First-principles data

According to HSE06 hybrid DFT, an erbium-for-titanium substitution in macedonite (PbTiO3) (remark: this charge state isn't settled) has a dNN(Er–O) at q = +1 of 2.14 angstrom, an off-centre displacement of the Er atom at charge +1 of 0.06 angstrom, a dNN(Er–O) at q = -1 of 2.09 angstrom and an off-centre displacement of the Er atom at charge -1 of 0.08 angstrom.
At the r2SCAN meta-GGA level, a Ga atom (neighbours O at 1.87, 1.93, 2.00, 2.00 and 2.02 Å; nearest metal Ga at 2.77 Å; 2.17 Å from the defect) at an O vacancy (charge +2; the missing O was bonded to 1 In and 2 Ga; nearest metals In at 1.8 Å, Ga at 2.2 Å, Ga at 2.5 Å, In at 3.2 Å and Ga at 3.5 Å) in a-In–Ga–Zn–O with cation ratio In:Ga:Zn = 1:4:1 (remark: such values missed their lab check; a learned potential made the glass; includes a lasting rearrangement of the glass) shows a quadrupole interaction constant C_Q of the ⁷¹Ga nucleus of 15.9 MHz and a quadrupolar asymmetry parameter ηQ of 0.53.
According to HSE06 on r2SCAN geometries, an O atom (bonded to 3 In and 1 Ga at 2.14 to 2.22 Å) in a-In–Ga–Zn–O with cation ratio In:Ga:Zn = 5:1:3 (defect-free, melt-quenched sample 6) (remark: such values missed their lab check; a learned potential made the glass; the sign means little, as η is near 1) has an oxygen-17 quadrupolar coupling C_Q of 1.82 MHz.
At the rev-vdW-DF2 level, CH3O adsorbed on Rh(111) precovered with 2.5 Me-amd per nm² (1.57 nm² cell, Me-amd: N,N'-dimethylacetamidinate) (remark: this method missed its lab check on clean surfaces; the clean surface's cell may differ in width) shows a weakening of adsorption relative to the clean surface (positive if weaker) of 0.09 eV.
At the r2SCAN-D4/SMD//B3LYP-D4 level, the cleavage of the Zr–O bond by HCl in water for the Zr(OH)2F-OZr(OH)3 cluster model of ZrO2 (pathway with the new ligand coordinating to the metal first, 3 additional explicit waters, preformed etchant complex at 1 mol/L) (remark: this method missed its lab check; the change with temperature is unreliable; the metal has fewer neighbors than in many solids, so may react far more easily than its film; the metal may hold too few waters; ωB97M-V's barriers on metals are below measured ones; forms with a further bridge, which can be much lower, were left out) shows a log10 of the Eyring rate constant per bond (s⁻¹) at 80 °C and 1 M preassociated etchant of 4.9.
At the r2SCAN meta-GGA level, an In atom (neighbours O at 2.07, 2.11, 2.12 and 2.14 Å; H at 1.88 Å; nearest metal Ga at 3.04 Å; 1.88 Å from the defect) at an O vacancy holding one H (charge +1; as H on metal; the missing O was bonded to 4 In; nearest metals In at 2.0 Å, In at 2.2 Å, In at 2.4 Å, In at 2.6 Å and In at 3.3 Å) in amorphous oxide of In and Ga in the atomic ratio 3:1 (remark: not checked against measurements; a learned potential made the glass; without the cell's charged background, about 0.2 eV higher per unit of positive charge; with the core hole its sign may differ) shows a ΔEB(In 1s, initial state) with respect to the pristine-film In average of 0.20 eV and a defect-induced initial-state shift in the In 1s binding energy of the same atom of 0.52 eV.
At the rev-vdW-DF2 level, an ordered monolayer of the carboxylic acid C12H22O2 (R-COOH → RCOO* + ½ H2, R = undec-10-enyl) on bare (110)-oriented tantalum surface (grafting density 4.35 molecules/nm², 1 per simulation cell) (remark: not checked against measurements; a carboxylate has bent over, and binds through its carbon too) shows an energy of reaction per attached molecule starting from the unfunctionalised substrate and the gas (negative if downhill) of -4.12 eV and an area-normalized reaction energy with respect to the uncoated substrate and the vapor (negative values favorable) of -17.9 eV/nm².
At the HSE06 hybrid DFT level, Ti on Si's site next to interstitial H in β-Si3N4 in P63/m (in its lowest form at each charge) (remark: the supercell may bias an open shell's anisotropy; not checked against measurements) shows a hydrostatic strain-induced shift in formation energy for charge state q = 0 at ΔV/V = -1.5% of 248 meV, a hydrostatic strain-induced shift in formation energy for charge state q = 0 at ΔV/V = +1.5% of -248 meV, a strain-induced shift in formation energy under -2% in-plane biaxial strain on (001), charge state q = 0 of 371 meV, a strain-induced shift in formation energy under +2% in-plane biaxial strain on (001), charge state q = 0 of -431 meV, a formation energy at -1% strain under [100] uniaxial stress relative to the unstrained crystal, charge state 0, energetically most favourable orientation of -19 meV and a formation energy at +1% strain under [100] uniaxial stress relative to the unstrained crystal, charge state 0, energetically most favourable orientation of -131 meV.
According to r2SCAN meta-GGA, carbon on a lattice site adjacent to nitrogen on a lattice site in Ge (M_tot = 0 μ_B at q = -1, M_tot = 1 μ_B at q = -2, metastable state at q = -1) (remark: it has rearranged away from the named sites; one charge is never the lowest (negative U); depends on the cell's size; such values missed their lab check) has a Franck–Condon shift dFC in charge state -1, from the geometry of charge state -2 of 0.02 eV, a Huang-Rhys parameter for charge state -1, from the relaxed geometry of charge state -2 of 2.6, an effective phonon energy ħΩ in charge state -1, along the -1/-2 configuration coordinate of 10 meV, a Franck–Condon shift dFC in charge state -2, from the geometry of charge state -1 of 0.03 eV, a Huang-Rhys parameter for charge state -2, from the relaxed geometry of charge state -1 of 3.1 and an effective phonon energy ħΩ in charge state -2, along the -1/-2 configuration coordinate of 10 meV.
At the r2SCAN meta-GGA level, an O atom (bonded to 2 Ga and 1 Zn; 3.49 Å from the defect) at interstitial H (charge -1; as a hydroxyl; nearest metals Zn at 2.5 Å, Ga at 2.5 Å, Ga at 2.6 Å, Ga at 2.6 Å and Ga at 2.8 Å) in amorphous oxide of Ga and Zn in the atomic ratio 5:1 (remark: not checked against measurements; a learned potential made the glass; metals trap two of the electrons; without the cell's charged background, about 0.2 eV higher per unit of positive charge; with the core hole its sign may differ) shows a ΔEB(O 1s, initial state) with respect to the pristine-film O average of -0.32 eV and a defect-induced initial-state shift in the O 1s binding energy of the same atom of -0.05 eV.
At the r2SCAN meta-GGA level, W migration by the interstitial mechanism in MoP in P-6m2 (remark: not checked against measurements; a lower path may be missing) shows a migration energy in the (001) plane of 0.60 eV, an upper limit on the migration energy for diffusion in all three dimensions of 0.77 eV, a transition-state solution energy of W, highest saddle, vs. elemental bulk W of 8.69 eV and a migration barrier for purely interstitial diffusion, without occupying a host lattice site of 0.42 eV.
At the HSE06//r2SCAN+rVV10 level, the reaction O(surface) + 2 HCl(g) → 2 Cl(surface) + H2O(g) on surface of amorphous Al2O3, initially clean, on which O atoms at an areal density of 7.2 nm⁻² have each been replaced with 2 Cl (periodic surface cell, 1.11 nm² in area) (remark: not checked against measurements; a rebuilt layer, which a real surface needn't reach; one patch of a glass that a learned potential made) shows an average reaction energy from 5.4 per nm² to this coverage of 0.11 eV.
According to harmonic transition-state theory on RPBE//rev-vdW-DF2, the reaction Al(EtCp)Cl* → AlCl* + (EtCp)* on Al/Ru-terminated RuAl(110) (remark: an adsorbate's ring lies on the surface, and has nearly left its metal) has a log10 k_fwd (s⁻¹) at 200 °C of 11.9, a log10 k_fwd (s⁻¹) at 300 °C of 12.1 and a log10 k_fwd (s⁻¹) at 400 °C of 12.2.
According to PBEsol ΔSCF on r2SCAN+rVV10 geometries, a surface W atom (bonded to 10 W, and to C of the adsorbate; level with the adsorbate-free surface's top heavy atom; one of 3 alike) beside the adsorbed product of the step Ru(dmbd)(CO)3 → Ru(dmbd)(CO)2* + CO* (dmbd = 2,3-dimethylbutadiene) on bare W(110) (coverage 0.88 per nm²) (remark: its lab check passed, but had no case like this; the product may have lower forms) has a W 4f7/2 binding energy (referenced to the Fermi level, calibrated to one measured line) of 31.18 eV and a tungsten 4f7/2 core-electron binding energy shift (ΔCEBE) from the same level in the substrate of -0.22 eV.
According to r2SCAN+rVV10, a near-interface Se vacancy with one extra H atom in the a-Al2O3/1L WSe2 stack (1.6 Å from interface 1 in monolayer WSe2) (remark: one site in one model; includes a wider rearrangement of the stack; not checked against measurements) has a binding energy (positive if bound) relative to interstitial H 0.4 Å into the amorphous Al2O3 (Fermi level at the CBM of monolayer WSe2) of 0.53 eV.
According to RPBE, Co diffusion along the (11-23)[1-100] symmetric tilt grain boundary in hcp Ru (remark: the same calculation in r2SCAN missed its lab check) has an E_segr vs the solute in its ground-state site in bulk Ru (<0 = bound) of -0.24 eV.
At the r2SCAN meta-GGA level, an H atom (of a hydroxyl; nearest O at 0.989 and 1.76 Å; its O has Ga at 1.96 Å (which has 5 O), In at 2.13 Å (6 O)) at interstitial H (charge +1; as a hydroxyl; nearest metals Ga at 2.5 Å, Ga at 2.6 Å, In at 2.7 Å, Ga at 3.2 Å and Ga at 3.4 Å) in amorphous oxide of In and Ga in the atomic ratio 1:5 (remark: such values missed their lab check, which had only other elements; a learned potential made the glass; includes a lasting rearrangement of the glass) shows a ²H C_Q of 0.220 MHz and a quadrupolar asymmetry parameter ηQ of 0.12.
According to DD-PBE0 on HSE06 geometries, a zinc-for-tin substitution adjacent to interstitial hydrogen in rutile SnO2 in P42/mnm (charge 0, spin 1/2, about C1 symmetry, nucleus: Sn with 6 O at 2.01 to 2.15 Å, 2.15 Å from the atom with the most spin) has a net spin within the atom's Voronoi cell of -0.006 electrons.
At the r2SCAN on r2SCAN+rVV10 geometries level, an O atom (bonded to H and C; donating an H bond to F) of intact adsorbed HCOOH on fluorinated anatase TiO2(101) surface holding 5.2 bridging and 5.2 terminal F per nm² (surface coverage 0.86 nm⁻²) shows a ground-state Bader charge of O of -1.21 e, a q_Bader(O) with the core hole (hole charge included) of -0.71 e and an adsorbate's uptake of Bader electrons in response to core ionisation (overstates the charge transfer) of 0.17.
At the PBEsol ΔSCF on r2SCAN geometries level, an aluminum-for-gallium substitution adjacent to a nitrogen self-interstitial in Ga1 N1 (charge +3, atom: Al with 5 N at 1.86 to 2.19 Å and 3 Ga at 2.68 Å, part of the defect) (remark: such values missed their lab check, which had only other elements) shows an Al 2p core-level binding energy shift relative to substitutional Al on the Ga site in charge state 0 of 1.58 eV.
At the harmonic transition-state theory on optB88-vdW//rev-vdW-DF2 level, SiH3N(CH3)2(a) → SiH2N(CH3)2(a) + H(a) on Si-terminated NbSi2(10-12) predosed to a coverage of 5.2 I atoms/nm² (slab area 1.53 × 10⁻¹⁴ cm² per cell) (remark: the same calculation in rev-vdW-DF2 missed its lab check on clean surfaces' barriers; an adsorbed state may be short-lived; the surface itself rearranges; the layer rearranges into a higher form than its reference, and a lower one may exist; no saddle, as the path falls straight to the products; may be too fast, as any rise to the separated fragments isn't counted) shows a log10 k_fwd (s⁻¹) at 200 °C of 11.0, a log10 k_fwd (s⁻¹) at 300 °C of 11.4 and a log10 k_fwd (s⁻¹) at 400 °C of 11.6.
According to one-shot HSE06 on r2SCAN+rVV10 orbitals and geometries, a slab model of the monoclinic Hf0.5Zr0.5O2 (-101) surface (P21/c, free-standing, 8 cation layers) (Hf planes alternating with Zr planes, H2O coverage: 5 per 35 Å² cell on each face) (remark: not checked against measurements; some molecules are loosely bound and turn easily; sensitive to the arrangement of H) has an ionization energy shift with respect to the bare film (referenced to the bulk band edge, average of both faces) of -0.71 eV.
At the HSE06 on r2SCAN geometries level, an O atom (bonded to 2 In and 2 Ga; 3.50 Å from the defect) at interstitial H (charge -1; as a hydroxyl; nearest metals Ga at 2.5 Å, In at 2.7 Å, In at 2.8 Å, In at 3.0 Å and In at 3.1 Å) in amorphous oxide of In and Ga in the atomic ratio 2:1 (remark: such values missed their lab check; a learned potential made the glass; it may ionize in a larger cell; metals trap two of the electrons, and in HSE06 such forms are almost never as stable as charge +1; includes a lasting rearrangement of the glass) shows an oxygen-17 quadrupolar coupling C_Q of -2.16 MHz.
At the rev-vdW-DF2 level, interstitial fluorine just below the aluminum-terminated (100) surface of NiAl (most favorable subsurface site in the top 2.15 Å for the most weakly adsorbed atom at a coverage of 4.5 F atoms per nm² (3 per supercell), the rest left on the surface) (remark: this method missed its lab check on pure metals; metastable, as a structure with another adatom moved lies lower; reference state: metastable, as a structure with another adatom moved lies lower) shows a relative energy (on-surface fluorine taken as zero) of 3.62 eV.